First-principles data

Task: estimate the r²SCAN result for Si substituting for As at the As core of an intrinsic (vacancy-type) Frank partial in GaAs in F-43m (b = 1/3⟨111⟩, line direction ⟨110⟩, stacking fault on (111), lowest-energy core structure found, one defect per 16.0 Å of dislocation line).
Answer: distance from Si to its nearest atom (at the core, charge -1) 2.4 Å, Löwdin charge of Si (at the core, charge -1) 0.05 e, distance of its best site from the core's centre (charge -1) 4.1 Å and excess Voronoi volume of its best site in the clean core (charge -1) 13.4 %